Q: What does r2SCAN give for TiFeO3 (R3c)?
A: The maximum atom-resolved spin moment is 3.563 μB.
Measurements on TiFeO3 (R-3) find an ordered moment of 4 μB (for Fe, approximate, neutron diffraction).